PBE gives a sheet of Zr2SSe3 (lattice fixed to that of Sn2SSe3) a valence band maximum below the vacuum level of 5.9 eV.
optB86b-vdW predicts that a sheet of WTiMoS6 has a valence band maximum below the vacuum level of 6.3 eV.
PBE+D3(BJ) gives a sheet of BSb a valence band maximum below the vacuum level of 4.5 eV.
HSE06@PBE predicts that a sheet of H2CdO2 (biaxially strained in plane by +2%) has a valence band maximum below the vacuum level of 5.8 eV.
PBE predicts that a sheet of CuI (uniaxial strain of +1.5% in the sheet plane, transverse to the shortest primitive vector) has a valence band maximum below the vacuum level of 4.8 eV.
LDA predicts that a sheet of GeS (biaxially strained in plane by -1.2%) has a valence band maximum below the vacuum level of 5.5 eV.
LDA predicts that a sheet of BiSbS3 (+0.8% biaxial strain in its plane) (remark: doubtful) has a valence band maximum below the vacuum level of 6.3 eV.
HSE06@PBE gives a sheet of PbSnCl4 (remark: doubtful: the step to a band edge, which was taken from another method's bands, may not hold here) a valence band maximum below the vacuum level of 7.4 eV.